Simulation summary

Compound, Symmetry, Theory, Volumetric mass density [g/cm^3], Decomposition energy (negative if stable) [meV atom⁻¹], Cohesion energy [eV/atom], DOS at the Fermi level [per eV per atom]
Li2AuSb, F-43m, r²SCAN, 7.85, 6, 2.86, 0.05